Simulation summary

PBEsol predicts that ordered Sn0.3Si0.7 (R3m, rhombohedral) (ε_biax = -0.75% in the (0001) plane) has a (0001) out-of-plane strain of 0.354 %.

PBE gives Ce2ZrO6 (P-3m1, trigonal) (ε_biax = -0.8% in the (0001) plane) a (0001) out-of-plane strain of 0.939 %.

PBE+D3(BJ) predicts that ordered In0.25Ga0.75Se (P3m1, trigonal) (ε_biax = -1% in the (0001) plane) has a (0001) out-of-plane strain of 0.617 %.

PBEsol gives ZrTa4W3C8 (R3m, rhombohedral) (ε_biax = -2.4% in the (0001) plane) a (0001) out-of-plane strain of 2.136 %.